LaYO3 [P-3m1, #164], +0.8% biaxial strain in the (0001) plane | HSE06@PBE | computed smallest direct gap: 5.639 eV